With r²SCAN+rVV10, we obtain for a free-standing ZrO₂ slab (parent phase: monoclinic P21/c, orientation: (111), cation layers: 6) (bare, doped with 1 Ge for Zr per 49 Å² cell, dopants in the outermost cation layer) (remark: not checked against measurements; includes a lasting rearrangement of the host) an average effective coordination number of Ge of 3.8, an average Ge bond length of 1.777 Å, an average Bader charge of Ge of 2.38 e and a change in bond vectors far from the dopant atoms (mean) of 0.02 Å.